DFT results

revPBE run on Ti3Cr3C2N4 (P3m1) finished: spin polarization near the Fermi level = 28.29 %